formula, space group, case, functional, remark, result
amorphous In-Ga-Zn-O (In:Ga:Zn = 1:1:4), -, "Zn atom (neighbours O at 1.96, 2.01 and 2.06 Å; H at 1.65 Å; nearest metal Zn at 2.91 Å; 1.65 Å from the defect) at interstitial H (charge -1; as H on metal; nearest metals Zn at 1.6 Å, Zn at 1.9 Å, Zn at 2.6 Å, Zn at 2.8 Å and Zn at 2.9 Å)", DFT-r2SCAN, such values missed their lab check; a learned potential made the glass; usually not the lowest form at this charge; includes a lasting rearrangement of the glass, zinc-67 quadrupolar coupling C_Q 16.6 MHz; quadrupolar asymmetry 0.41
iridium, Fm-3m, P substituting for Ir at the (111) coherent twin boundary, PBEsol on r²SCAN geometries, not checked against measurements; a lower structure may be missing, "E_seg at the site nearest the fault plane, negative for binding -0.157 eV"
gaseous GeCl3(NEt2)⁺, -, "doublet, cation of: trichloro(diethylamino)germane", ωB97X-D3(BJ), the ion is at best metastable, ZPE 3.932 eV
elemental ruthenium, P63/mmc, "free-standing [0001] nanowire (d = 1.22 nm), 37 atoms/cell", DFT-r2SCAN, "magnetic here, unlike the bulk, perhaps spuriously", average bond length change upon relaxation from the ideal cut -1.3 %; maximum internuclear distance across the wire 10.7 angstrom
a-InGaZnO4 model prepared by cooling at 3 K/ps, -, "In atom (bonded to 5 O at 2.09 to 2.23 Å), defect-free quenched configuration #1", LAK on r²SCAN geometries, "such values missed their lab check, which had only other elements; a learned potential made the glass", C_Q(¹¹⁵In) 365 MHz
α-aluminum(III) oxide, -, "As on the O site (AsO), -1 charge state, 1 × 10²⁰ defects per cm³, excluding phonon scattering by free carriers", r²SCAN + T-matrix and Boltzmann transport, this method missed its lab check on dopants that give free carriers; the defect's scattering is probably a little low, average rate of phonon scattering by defects at 2 THz from bond-stiffness changes alone 2.7 ns⁻¹; average rate of phonon scattering by defects at 3 THz from bond-stiffness changes alone 18 ns⁻¹; average rate of phonon scattering by defects at 4 THz from bond-stiffness changes alone 140 ns⁻¹; average rate of phonon scattering by defects at 6 THz from bond-stiffness changes alone 280 ns⁻¹; average rate of phonon scattering by defects at 8 THz from bond-stiffness changes alone 230 ns⁻¹; average rate of phonon scattering by defects at 12 THz from bond-stiffness changes alone 250 ns⁻¹
carbon, Fd-3m, "La on a lattice site (LaC), +1 charge state, 1 × 10²⁰ defects per cm³, excluding phonon scattering by free carriers", HSE06 (partly with r²SCAN force constants) + T-matrix and Boltzmann transport, "the same calculation in r2SCAN missed its lab check on dopants that give free carriers; from a small supercell, whose images affect the defect strongly", lattice thermal conductivity κL at 200 K 561 W/(m·K); lattice thermal conductivity κL at 400 K 376 W/(m·K); lattice thermal conductivity κL at 600 K 350 W/(m·K)
H-passivated Si(111) (initially one H per top-layer Si) with HCl added at a coverage of 0.9 nm⁻², -, "recoil ejection of SiCl from the surface, T = 0 K, supercell area 1.15 nm², outward normal recoil of the whole SiCl species, with its Si atom 2.24 Å deeper than the topmost atom and 3 Si–Si bonds to the surface", PBEsol on r²SCAN geometries, the same calculation in r2SCAN missed its lab check on differences between elements' cohesive energies, unrelaxed removal energy of neutral SiCl (all atoms fixed) 6.13 eV
α-cristobalite SiO2(101) with 4.9 single silanols per nm², -, "ordered monolayer of the silanetriol C12H12O3Si (O-H* + R-Si(OH)3 → O-Si(OH)2R* + H2O, R = biphenyl-4-yl)", optB88-vdW on rev-vdW-DF2 geometries, "this kind of calculation missed its lab check; the silanes aren't cross-linked; at one density or more, includes a rearrangement of the surface", most favorable packing density by energy per molecule (2.45 or 4.9) 2.45 molecules/nm²
tantalum(V) bromide, Pnma, -, RPBE//rev-vdW-DF2, not checked against measurements, "Gibbs formation energy at 200 °C under 1 bar Br2, from solid Ta, harmonic phonons -0.590 eV per atom; Gibbs formation energy at 300 °C under 1 bar Br2, from solid Ta, harmonic phonons -0.527 eV per atom; Gibbs formation energy at 400 °C under 1 bar Br2, from solid Ta, harmonic phonons -0.466 eV per atom"
wurtzite-type AlN with lutetium substituted on 8.33% of the cation sites, -, "(0001) film, εxx = εyy = -3%, single SQS cell (Al44Lu4N48), single ferroelectric domain", DFT-PBEsol, not checked against measurements, stiffness matrix element C11 385 GPa; stiffness matrix element C12 172 GPa; stiffness matrix element C13 123 GPa; stiffness matrix element C33 381 GPa; stiffness matrix element C44 86 GPa
gaseous Hf(OEt)2⁺, -, "doublet, cation of: diethoxohafnium", ωB97X-D3(BJ), -, ZPE 3.861 eV